Simulation summary

[optB88-vdW on rev-vdW-DF2 geometries] clean copper (100) surface, ordered monolayer of the alkyne C10H18 (R-C≡CH → RCC* + ½ H2, R = octyl), 5.26 molecules per nm², 2 per cell (remark: not checked against measurements; noisy by about 0.05 eV): work function of the uncoated surface = 4.84 eV
[optB88-vdW on rev-vdW-DF2 geometries] clean tungsten (110) surface, ordered monolayer of the carboxylic acid C19H38O2 (R-COOH → RCOO* + ½ H2, R = octadecyl), 3.54 molecules per nm², 1 per cell (remark: not checked against measurements; noisy by about 0.05 eV): work function of the uncoated surface = 5.06 eV
[optB88-vdW on rev-vdW-DF2 geometries] clean molybdenum (110) surface, ordered monolayer of the carboxylic acid C12H24O2 (R-COOH → RCOO* + ½ H2, R = undecyl), 3.58 molecules per nm², 1 per cell (remark: not checked against measurements; noisy by about 0.05 eV): work function of the uncoated surface = 4.85 eV